DFT results

crystal & case & theory & remark & result \\
\hline
gaseous MoF2(OH) & name: difluoro(hydroxo)molybdenum & PBE0-D3(BJ)//ωB97X-D3(BJ) & not checked against measurements; a ground state's spin is unsure & adiabatic electron affinity (EA_a) 0.83 eV; vertical electron detachment energy of the anion 0.95 eV \\
3C-SiC (F-43m) with P on 3.12% of the C sites (1.5×10²¹ cm⁻³) & periodic array of neutral dopants, at the undoped r2SCAN lattice, no spin-orbit coupling & LAK on r²SCAN geometries & not checked against measurements & EF − EC 0.580 eV \\